formula & theory & remark & activation barrier from the adsorbed reactant [eV] \\
\hline
the reaction CH2N* → HCN* + H* on Si-terminated tetragonal MoSi2(112) & rev-vdW-DF2 & this method missed its lab check; the barrier may be too low, as DFT didn't follow the whole path & 1.27 \\
Cl loss from adsorbed SiCl2N(C(CH3)(NCH(CH3)2))(CH(CH3)2) to give SiClN(C(CH3)(NCH(CH3)2))(CH(CH3)2)* and Cl* on the Si termination of NiSi2(111) & r2SCAN+rVV10//rev-vdW-DF2 & the same calculation in rev-vdW-DF2 missed its lab check & 0.34 \\